Computed values

HSE06 at r²SCAN's lattice gives a complex of phosphorus replacing silicon and magnesium replacing silicon in 4H-SiC [P63mc, no. 186] (polytype 4H, defect charge 0, local symmetry C1) a shortest P–C bond length at the defect of 1.739 Å.

PBEsol on HSE06 geometries predicts that Au on Ti's site in tetragonal SrTiO3 [I4/mcm] (charge 0, spin 1/2, about C1 symmetry, nucleus: Au with 6 O at 1.98 to 2.15 Å, part of the defect and with the most spin) (remark: this charge is never the stable one; some of the distortion may be the host's own) has a Voronoi spin population of the atom of 0.383 electrons.

r2SCAN predicts that BaF2 [Fm-3m] (fluorite-type structure, in tension along [111], other stresses relaxed) has a volumetric strain at a tensile strain of 1% of 0.4 %, a volumetric strain at a tensile strain of 2.5% of 1.0 %, a volumetric strain at a tensile strain of 5% of 2.0 %, a volumetric strain at a tensile strain of 7.5% of 3.2 %, a volumetric strain at a tensile strain of 10% of 4.4 % and a volumetric strain at a tensile strain of 12.5% of 5.9 %.

PBEsol predicts that an Ag monomer on Mo(100) (remark: the same calculation in r2SCAN+rVV10 missed its lab check on metal adatoms) has an adsorption energy relative to the free atom (negative = bound) of -3.277 eV.

HSE06 predicts that Si on Y's site next to a vacancy of O in cubic Y2O3 [Ia-3] (charge 0, spin 1/2, on the Y site with 6 O at a mean 2.28 Å, about C1 symmetry, nucleus: O with 1 Si at 1.68 Å and 3 Y at 2.41 to 2.48 Å, 1.68 Å from the atom with the most spin) (remark: this charge is never the stable one) has an oxygen-17 hyperfine interaction tensor eigenvalue closest to zero of 0.18 MHz, a ¹⁷O principal hyperfine coupling constant (middle by magnitude) of 1.67 MHz, a principal component of A(¹⁷O) with the largest absolute value of -21.1 MHz and a core contribution to the ¹⁷O Fermi contact term of 4.97 MHz.

DD-PBE0 on HSE06 geometries gives Sr on Hf's site next to interstitial Cu in monoclinic HfO2 [P21/c] (charge 0, spin 1/2, about C1 symmetry, nucleus: Cu with 4 O at 1.90 to 1.93 Å and 2 Hf at 2.55 Å, part of the defect and with the most spin) (remark: not checked against measurements) a copper-63 quadrupolar coupling constant of 13.8 MHz.

r²SCAN ΔSCF on r²SCAN+rVV10 geometries gives a surface Pt atom (bonded to H and 9 Pt; level with the adsorbate-free surface's top heavy atom; one of 3 alike) beside the adsorbed product of the step GeH4 → GeH3* + H* on adsorbate-free Pt(111) (coverage 0.94 × 10¹⁴ cm⁻²) (remark: its lab check passed, but had no case like this; the program warned about the relaxation's electronic state; the product may have lower forms) a Pt 4f7/2 core-level binding energy relative to EF (calibrated against one experimental peak) of 70.86 eV, a ΔBE(Pt 4f7/2) vs. the substrate peak of -0.20 eV, a Pt 4f7/2 core-level shift excluding final-state screening, relative to the same line of the substrate of -0.41 eV and a Pt 4f7/2 core-level shift from the substrate line (final-state part only) of 0.21 eV.

r2SCAN predicts that a Zn atom (bonded to 4 O at 1.93 to 2.28 Å) in amorphous In-Zn oxide (In:Zn = 1:5) (defect-free, quenched sample 4) (remark: such values missed their lab check; a learned potential made the glass) has a ⁶⁷Zn quadrupole coupling C_Q (eQV_zz/h) of 25.0 MHz and an asymmetry parameter of the nuclear quadrupole interaction of 0.28.

ωB97M-V/SMD//B3LYP-D4 gives the aqueous cleavage of the Hf-N bond of HfF3-NHHf(OH)3 (a cluster model of the oxidised surface of a nitride of Hf) by OH⁻ (3 further explicit waters, etchant at 1 mol/L, hydrolysis) (remark: this method missed its lab check; includes the metal's uptake of water; the metal may hold too few waters; forms with a further bridge, which can be much lower, were left out) a Gibbs free energy of association of the separated reactants into the reactant complex at 25 °C of -260.6 kJ/mol, a ΔG‡ (Hf–N cleavage, 25 °C, vs. separated reactants) of -175.4 kJ/mol and a Gibbs free energy of the product complex relative to the separated reactants at 25 °C of -271.7 kJ/mol.

transition-state theory on HSE06-D3(BJ)//r²SCAN+rVV10 predicts that the ligand transfer F* + SOCl2 → Cl* + SOFCl, which hands Cl to a top Si atom (originally bonded to 3 N and 1 F) on (0001)-oriented β-Si3N4 with a mixed surface termination of F (6.0 per nm²) and NH (6.0 per nm²) (lateral cell area of 1.50 nm²) (remark: r2SCAN+rVV10 missed its lab check on barriers; a lower path may exist) has a log10 of the gas-surface reaction rate per open site in s⁻¹ at 1 Torr and 150 °C, gas phase as the initial state of -28.4, a log10 of the gas-surface reaction rate per open site in s⁻¹ at 1 Torr and 250 °C, gas phase as the initial state of -22.8, a log10 of the gas-surface reaction rate per open site in s⁻¹ at 1 Torr and 350 °C, gas phase as the initial state of -19.1, a log10 of the first-order rate constant in s⁻¹ for reaction of the adsorbed reactant at 150 °C of -22.1, a log10 of the first-order rate constant in s⁻¹ for reaction of the adsorbed reactant at 250 °C of -15.6 and a log10 of the first-order rate constant in s⁻¹ for reaction of the adsorbed reactant at 350 °C of -11.2.

B2GP-PLYP-D3(BJ)//ωB97X-D3(BJ) predicts that gaseous P(OH)(OiPr)2 (name: hydroxydiisopropoxyphosphine) (remark: not checked against measurements) has an ionisation energy (vertical) of 9.03 eV, an IE_ad of 7.81 eV, an adiabatic electron affinity (optimised anion fragmented but still loosely held together) of 0.11 eV and a VDE (fragmented anion, loosely held together) of 1.34 eV.

r2SCAN predicts that tin diffusion by exchange with a vacancy in PtAl2 [Fm-3m, no. 225] (occupying the Al lattice site, associated with a missing Al atom) (remark: not checked against measurements; activation energies built on it missed their lab check) has a migration energy for three-dimensional diffusion of 1.14 eV and an energy of the highest solute–vacancy exchange transition state above the lowest-energy solute–vacancy pair of 1.14 eV.